hydroxylated α-Al2O3(0001), with 15.3 bridging OH per nm², surface O atom (bonded to Al, and to Ta of the adsorbate; 0.4 Å above the adsorbate-free surface's top heavy atom) beside the adsorbed product of the step O-H* + Ta(NMe2)5 → O-Ta(NMe2)4* + HNMe2, coverage 0.73 per nm² | HSE06 ΔSCF on r2SCAN+rVV10 geometries (remark: its lab check passed, but had no case like this; the product may have lower forms) | O 1s core-level binding energy (CLBE, from the surface's pre-adsorption vacuum level, aligned to one measured peak): 534.18 eV | ΔE_B(O 1s) relative to the substrate line: 0.02 eV
pristine am-InGaZnO4 surface, surface O atom (bonded to Ga and 3 In; 2.9 Å below the adsorbate-free surface's top heavy atom) beside reacted HF (split into F (on In and Zn) and H (on O)), coverage 0.86 per nm² | PBEsol ΔSCF on r2SCAN+rVV10 geometries (remark: its lab check passed, but had no case like this; one small patch, and a learned potential made the glass; other products may be lower) | O 1s core-level binding energy (CLBE, from the surface's pre-adsorption vacuum level, aligned to one measured peak): 536.49 eV | ΔE_B(O 1s) relative to the substrate line: 0.41 eV
OH-terminated α-cristobalite SiO2(101) bearing 4.9 single Si–OH groups per square nanometer, surface O atom (bonded to H and Si, and to Zr of the adsorbate; donating an H bond to O; 0.1 Å below the adsorbate-free surface's top heavy atom) beside intact adsorbed ZrCl4, coverage 0.61 per nm² | HSE06 ΔSCF on r2SCAN+rVV10 geometries (remark: its lab check passed, but had no case like this) | O 1s core-level binding energy (CLBE, from the surface's pre-adsorption vacuum level, aligned to one measured peak): 539.22 eV | ΔE_B(O 1s) relative to the substrate line: 1.27 eV
Si-terminated bare CoSi2(111) surface (outermost trilayer Si-Co-Si), O atom (bonded to 2 Si and Co of the surface) of reacted O3 (split into 2 × O (on Si) and O (on Co and Si)), coverage 0.91 per nm² | r2SCAN ΔSCF on r2SCAN+rVV10 geometries (remark: its lab check passed, but had no case like this; other products may be lower) | O 1s XPS peak position on a Fermi-referenced binding-energy scale calibrated with one measured line: 531.35 eV
dimerized Si(100) (2×1) with a monolayer of H, one on each dimer atom, O atom (in C5H6F3O2; bonded to H and C; donating an H bond to O) of reacted trifluoroacetylacetone (enol) (turned into C5H6F3O2 (with H from the slab, on Si)), coverage 0.85 per nm² | PBEsol ΔSCF on r2SCAN+rVV10 geometries (remark: its lab check passed, but had no case like this; other products may be lower) | O 1s core-level binding energy (CLBE, from the surface's pre-adsorption vacuum level, aligned to one measured peak): 537.60 eV
hydroxylated MgO(111), with 13.1 bridging OH per nm², O atom (bonded to O of the surface; accepting 2 H bonds from O) of adsorbed atomic O, coverage 1.09 per nm² | HSE06 ΔSCF on r2SCAN+rVV10 geometries (remark: at best metastable, as a reacted form is lower; less sure, as electrons probably drifted into a level that the hole pulls down) | O 1s core-level binding energy (CLBE, from the surface's pre-adsorption vacuum level, aligned to one measured peak): 533.93 eV | ΔE_B(O 1s) relative to the substrate line: 1.84 eV
amorphous HfO2 capacitor with TiN(001) electrodes and 5.2 excess O atoms per nm², O atom (bonded to 2 Hf at 2.05 to 2.07 Å and 1 Ti at 2.13 Å; 2.4 Å from the defect's centre; 2.1 Å into the amorphous HfO2 from the electrode's outer plane) at interstitial O (1.5 Å into the amorphous HfO2 from the electrode's outer plane) in a stack | LAK ΔSCF on r2SCAN geometries (remark: atoms' shifts narrowly missed their lab check; one small model of the interface; the stack has a lower, rebuilt form; includes a wider rearrangement of the stack; atoms move off their sites; the oxide's binding energies are probably too high) | Fermi-level-referenced O 1s binding energy (calibrated with one measured line): 529.53 eV
HfO2(-111) (monoclinic, hydroxylated, 2.3 terminal OH nm⁻² + 2.3 bridging OH nm⁻²), O atom (in C12H27HfO3; bonded to C and Hf, and to Hf of the surface; one of 2 alike) of the adsorbed product of the step O-H* + Hf(OtBu)4 → O-Hf(OtBu)3* + tBuOH, coverage 0.76 per nm² | r2SCAN ΔSCF on r2SCAN+rVV10 geometries (remark: its lab check passed, but had no case like this; the product may have lower forms) | O 1s core-level binding energy (CLBE, from the surface's pre-adsorption vacuum level, aligned to one measured peak): 536.52 eV | ΔE_B(O 1s) relative to the substrate line: 1.32 eV | initial-state part of BE(O 1s) − BE(substrate O 1s): 0.82 eV | O 1s XPS shift due to final-state effects, measured from the substrate's own peak: 0.50 eV
Mo(110) with half a monolayer of O adsorbed at three-fold hollows in a (2×1) pattern, surface O atom (bonded to 2 Mo, and to Si of the adsorbate; 0.5 Å above the adsorbate-free surface's top heavy atom) beside reacted Si(OEt)4 (split into C6H15O3Si (on Mo and O) and C2H5O (on Mo)), coverage 0.89 per nm² | RPBE ΔSCF on r2SCAN+rVV10 geometries (remark: its lab check passed, but had no case like this; other products may be lower) | O 1s XPS peak position on a Fermi-referenced binding-energy scale calibrated with one measured line: 531.20 eV
gaseous tetrachlorooxotungsten (WOCl4), O atom (bonded to W), isolated molecule | PBEsol ΔSCF on r2SCAN+rVV10 geometries (remark: its lab check passed, but lacked some of these elements) | oxygen 1s ionisation energy referred to the vacuum level and calibrated against one measured line: 538.87 eV | O 1s binding energy shift relative to O bonded to 2 H in gas-phase H2O: -1.03 eV
(0001)-oriented β-Si3N4 with surface concentrations of 6.0 × 10¹⁴ NH2/cm² and 6.0 × 10¹⁴ NH/cm², O atom (in C6H15O3Si; bonded to C and Si; accepting an H bond from N; one of 3 alike) of the adsorbed product of the step N-H* + Si(OEt)4 → N-Si(OEt)3* + EtOH, coverage 0.67 per nm² | PBEsol ΔSCF on r2SCAN+rVV10 geometries (remark: its lab check passed, but had no case like this; the product may have lower forms) | O 1s core-level binding energy (CLBE, from the surface's pre-adsorption vacuum level, aligned to one measured peak): 536.42 eV
Ir(111), with a quarter layer of O in fcc hollows (2×2), surface O atom (bonded to H and 2 Ir; 0.4 Å above the adsorbate-free surface's top heavy atom) beside the adsorbed product of the step Ru(EtCp)2 → C14H17Ru* + H* (Ru(EtCp)2 dissociates at a C-H bond of an ethyl's CH3), coverage 0.98 per nm² | RPBE ΔSCF on r2SCAN+rVV10 geometries (remark: its lab check passed, but had no case like this; the product may have lower forms) | O 1s XPS peak position on a Fermi-referenced binding-energy scale calibrated with one measured line: 530.63 eV
clean Ru(0001), O atom (in O2Ru; bonded to Ru, and to Ru of the surface) of reacted RuO4 (split into O2Ru (on Ru) and 2 × O (on Ru)), coverage 0.99 per nm² | RPBE ΔSCF on r2SCAN+rVV10 geometries (remark: its lab check passed, but had no case like this; other products may be lower) | O 1s XPS peak position on a Fermi-referenced binding-energy scale calibrated with one measured line: 529.71 eV
hydroxylated monoclinic ZrO2(-111), with 4.5 bridging OH per nm², O atom (in CH3O3S; bonded to S, and to Zr of the surface; one of 3 alike) of the adsorbed product of the step OH* + MeSO3H → O3SMe* + H2O, coverage 0.75 per nm² | HSE06 ΔSCF on r2SCAN+rVV10 geometries (remark: its lab check passed, but had no case like this; the product may have lower forms) | O 1s core-level binding energy (CLBE, from the surface's pre-adsorption vacuum level, aligned to one measured peak): 537.13 eV | ΔE_B(O 1s) relative to the substrate line: 2.50 eV
pristine TiN(100), O atom (bonded to 2 O) of intact adsorbed O3, coverage 0.86 per nm² | PBEsol ΔSCF on r2SCAN+rVV10 geometries (remark: its lab check passed, but had no case like this; at best metastable, as a reacted form is lower) | O 1s XPS peak position on a Fermi-referenced binding-energy scale calibrated with one measured line: 532.92 eV
pristine AlN(10-10), O atom (in ClMoO2; bonded to Mo) of the adsorbed product of the step MoO2Cl2 → MoO2Cl* + Cl*, coverage 1.08 per nm² | HSE06 ΔSCF on r2SCAN+rVV10 geometries (remark: its lab check passed, but had no case like this; the product may have lower forms) | O 1s core-level binding energy (CLBE, from the surface's pre-adsorption vacuum level, aligned to one measured peak): 535.66 eV
hydroxyl-terminated hexagonal La2O3(0001) with a surface OH density of 10.0 nm⁻², surface O atom (bonded to 2 La, and to Zr of the adsorbate; level with the adsorbate-free surface's top heavy atom) beside the adsorbed product of the step O-H* + ZrCp(NMe2)3 → O-Zr(C5H5)(NMe2)2* + HNMe2, coverage 0.83 per nm² | HSE06 ΔSCF on r2SCAN+rVV10 geometries (remark: its lab check passed, but had no case like this; one of several forms of this termination; the surface is metastable, as it has a lower form; the product may have lower forms; a little less sure, as it converged slowly) | O 1s core-level binding energy (CLBE, from the surface's pre-adsorption vacuum level, aligned to one measured peak): 532.63 eV